Crystal & Method & Remark & Activation energy for surface diffusion by hopping, second-lowest-barrier direction [eV] & Adatom–surface atom exchange barrier, E$_{ex}$ [eV] \\
\hline
Ir_1 on Al(110) & r2SCAN+rVV10 & this method missed its lab check on barriers; the adatom is metastable, as it's lower once it enters or rearranges the surface & 2.184 & 0.500 \\